DFT results

Q: What does DFT (r2SCAN) give for BaAuSeF (space group P4/nmm)?
A: The formation energy is -2.13 eV per atom.

Task: estimate the hybrid DFT (HSE06) result for LiSr₂AgP₂ (space group P6̄m2) (remark: doubtful: it includes the strain energy of another functional's geometry).
Answer: formation energy -0.95 eV per atom

Task: estimate the SCAN+rVV10 result for MgPtPdAl (space group F4̄3m).
Answer: formation energy -1.08 eV per atom

Task: estimate the MS2 result for SrPbCu₂Sb₂ (space group P3̄m1) (remark: doubtful: it includes the strain energy of another functional's geometry).
Answer: formation energy -0.31 eV per atom

Task: estimate the r2SCAN+rVV10 result for Sr2CoRuFe2Si4 (space group C222).
Answer: formation energy -0.39 eV per atom

Task: estimate the RPA@r2SCAN result for Sc₃AlB₈ (space group P6/mmm).
Answer: formation energy -0.69 eV per atom

Q: What does WC give for Sc₂AlInO₆ (space group P2₁/c) (remark: doubtful: it includes the strain energy of another functional's geometry)?
A: The formation energy is -3.07 eV per atom.

Q: What does DFT-LDA give for Al₇P₂Bi₃Sb₂ (space group R3m)?
A: The formation energy is -0.15 eV per atom.